Computed values

At the HSE06 level, Cs3Rb2CuSb2 (R-3m, No. 166) shows an energy of formation of -0.43 eV/atom. According to PBEsol, Hg4S2SeTe (Amm2, No. 38) has an energy of formation of -0.15 eV/atom.